Compound; System; Theory; Remark; Result
Si₃N₄(0001) (β phase, NH₂: 6.0 nm⁻², NH: 6.0 nm⁻²); "surface N atom (bonded to H and Si, and to Hf of the adsorbate; accepting an H bond from N; 0.1 Å above the adsorbate-free surface's top heavy atom) beside the adsorbed product of the step N-Hf(NMe2)3* + NH3 → N-Hf(NH2)(NMe2)2* + HNMe2 (earlier: Hf(NMe2)4 binds at N-H and loses NMe2 as HNMe2), adsorbed at an areal density of 0.67/nm²"; HSE06 ΔSCF on r2SCAN+rVV10 geometries; "its lab check passed, but had no case like this; the product may have lower forms"; "N 1s XPS binding energy referred to the vacuum level of the surface before adsorption and calibrated to a single measured peak 400.29 eV; N 1s binding energy shift relative to the substrate peak -0.15 eV"
α-cristobalite SiO₂(101) slab with single (Q3) silanols at a coverage of 4.9 nm⁻²; "N atom (in C10H24MoN3; bonded to C and Mo; accepting an H bond from O; one of 2 alike) of the adsorbed product of the step O-H* + Mo(NtBu)2(NMe2)2 → O-Mo(NtBu)2(NMe2)* + HNMe2, adsorbed at an areal density of 0.61/nm²"; PBEsol ΔSCF on r2SCAN+rVV10 geometries; "its lab check passed, but had no case like this; the product may have lower forms"; N 1s XPS binding energy referred to the vacuum level of the surface before adsorption and calibrated to a single measured peak 402.97 eV